First-principles data

Q: What does r2SCAN give for Ti substituting for Ru in RuCuO4 (Pnc2) (1 in 4) (remark: doubtful)?
A: The largest spin moment on one atom is 1.140 μB.

Q: What does PBEsol give for Sn$_{4}$Cu$_{3}$Au(10-10) surface (P-3m1, trigonal) (t$_{film}$ = 10.8 Å)?
A: The surface energy is 0.9 J/m².

Q: What does r²SCAN-L give for the (110) surface of Ag2Cu7 (Immm) (8.4 Å film)?
A: The work function is 4.6 eV.

Q: What does r²SCAN+D3(BJ) give for neutral Ta$_\text{Hf}$ (site 3 of 4) in TaHf$_{4}$SSe$_{9}$ (P1, triclinic) (30-atom cell, chemical potentials of the pure elements)?
A: The defect formation energy is 2.0 eV.

Q: What does PBEsol give for a film with its surfaces parallel to the (100) planes of Ni$_{5}$Pd$_{2}$Co$_{2}$ (about 10 Å thick, orientation given in the ordered crystal's axes, with iron in place of the outermost cobalt)?
A: The density of states within about 0.2 eV of the Fermi level is 1.097 states/eV per atom, the spin polarisation near the Fermi level is -69.43 % and the largest spin moment on one atom is 3.181 μB.

Task: estimate the HISS result for Ge substituting for B in Ba2AgB2O6 (C2/m) (1 in 6) (remark: doubtful: the average over energy may be far from the value at the Fermi level itself, and can even change the other way).
Answer: density of states within about 0.4 eV of the Fermi level 0.097 states/eV per atom

Q: What does r2SCAN give for Bi$_{3}$Cu$_{4}$In$_{4}$Sb (P-43m, cubic)?
A: The energy of mixing from InCuSb and InCuBi in the F-43m structure is -0.100 meV/atom.

Q: What does r2SCAN give for PtSrBaGe (R3m, rhombohedral)?
A: The lattice constant a is 4.440 Å, the lattice constant c is 25.62 Å, the density is 5.611 g/cm³, the mean distance to the nearest neighbour is 2.920 Å and the shortest distance between two atoms is 2.564 Å.